Simulation summary

r2SCAN shifted to the HSE06 gap predicts that orthorhombic Na3Ac2(BO3)3 (space group Amm2, orthorhombic) has a refractive index at 589 nm (along a) of 1.70, a refractive index at 589 nm (along b) of 1.70 and a refractive index at 589 nm (along c) of 1.69.